Computed values

- tetragonal ordered Mg₀.₂Cd₀.₈O (I4/m): MS1 computed direct band gap 1.410 eV
- orthorhombic calcium orthostannate (Ca₂SnO₄) (Pbam), +1.5% biaxial strain in the (001) plane: hybrid DFT (HSE06) computed direct band gap 4.505 eV, strain energy 4.528 meV atom⁻¹, mean biaxial stress (tension positive) 3.840 GPa; vs measured: unstrained Ca2SnO4 (Pbam): band gap 5.05 eV
- Ga2BPAs2 (Imm2), +2% biaxial strain in the (001) plane: evGW0@r2SCAN computed direct band gap 1.376 eV
- Mg2Pb3Se3S2 (Imm2), +0.75% uniaxial strain along [100]: DFT-PBEsol computed direct band gap 0.900 eV
- monoclinic Mg₃WN₄ (C2/m): hybrid DFT (HSE06) computed direct band gap 3.725 eV
- trigonal ordered BePbS₀.₅Se₁.₅ (P3m1): M05-2X computed direct band gap 3.526 eV
- Pt3S2Te2Se2, sheet: PBE0@PBE computed direct band gap 1.977 eV
- Sr4Zr3O10 (I4/mmm), +3% uniaxial strain along [100], other dimensions held: hybrid DFT (HSE06) computed direct band gap 5.038 eV, strain energy 10.84 meV atom⁻¹, uniaxial stress (tension positive) 7.788 GPa
- triclinic C₄H₄GaI₃N₂ (P1̄): MS-PBEl computed direct band gap 2.623 eV
- tetragonal lanthanum vanadate (LaVO₄) (I4₁/a): evGW@r2SCAN computed direct band gap 6.320 eV
- tetragonal BeHg₄Se₅ (I4̄), -0.8% biaxial strain in the (100) plane: hybrid DFT (HSE06) computed direct band gap 0.586 eV
- monoclinic IrAuS₄ (P2/m), +2.25% biaxial strain in the (001) plane: AM05 computed direct band gap 0.854 eV
- triclinic C₁₈H₄F₄N₄Se₄ (P1̄): MS1 computed direct band gap 1.769 eV
- monoclinic ordered ZrPtTe₁.₅Se₂.₅ (Pm), +1.6% uniaxial strain along [010], other dimensions held: BEEF-vdW (remark: doubtful: the gap is so narrow that the bands may be crossed or inverted) computed direct band gap 0.239 eV
- C3H6CrN2O6 (P21/m), -2.25% biaxial strain in the (001) plane, other dimensions held: PBEsol0 computed direct band gap 3.605 eV
- monoclinic ordered Al₀.₂₅Ga₀.₇₅P₀.₂₅Sb₀.₆₂₅As₀.₁₂₅ (Cm): M06-SX computed direct band gap 0.608 eV
- orthorhombic ordered Mg₀.₅Hg₀.₅Te (Pmn2₁), +0.75% uniaxial strain along [010]: hybrid DFT (HSE06) computed direct band gap 1.311 eV, m_h* (harmonic average over directions) 0.434 m0, strain energy 0.236 meV atom⁻¹, uniaxial stress (tension positive) 0.293 GPa
- cubic Tl₂RbAsF₆ (Fm3̄m), on the lattice of Cs2RbAsF6: evGW@r2SCAN computed direct band gap 5.537 eV, median optical transition energy 10.98 eV
- rhombohedral indium(III) sulfide (In₂S₃) (R3̄c), +3.6% shear strain between [11-20] and [1-100]: DFT (r2SCAN) computed direct band gap 1.172 eV; vs measured: unstrained In2S3 (β, I41/amd): smallest direct gap 2.0 eV (300 K, optical)
- rhombohedral CsLuCl₂Br₂ (R3m): DFT-PBEsol computed direct band gap 4.384 eV
- Mg3BN3 (P4/mmm), +1.5% uniaxial strain along [001], other dimensions held: evGW0@r2SCAN computed direct band gap 2.340 eV
- cubic MgMo₅S₈ (F4̄3m): DFT (r2SCAN) computed direct band gap 0.294 eV
- rhombohedral indium(III) fluoride (InF₃) (R3̄c), +0.75% biaxial strain in the (0001) plane: DFT-PBEsol computed direct band gap 4.168 eV; vs measured: unstrained InF3 (R-3c): band gap 8.2 eV
- tetragonal Na₄TeO₅ (I4): HLE16 computed direct band gap 2.645 eV